Simulation summary

[r2SCAN] MgPbO2 (#129): theoretical electronic band gap = 2.26 eV
[PBE] Ga5As3Sb2 (R3m), +3.6% biaxial strain in the (11-20) plane, other dimensions held (remark: doubtful: so small a gap may close between the k-points): theoretical electronic band gap = 0.03 eV [measured: GaAs0.6Sb0.4 (alloy, F-43m): band gap 0.95 eV (298 K, E0 transition; flash-evaporated films and bulk samples, optical measurement)]